Simulation summary

[DFT (r2SCAN)] MnNiCd6 (No. 139), under 12 GPa: calculated bandgap energy = 0.00 eV
[DFT (PBEsol)] BeCu2PbSe4 (Fmm2): calculated bandgap energy = 0.00 eV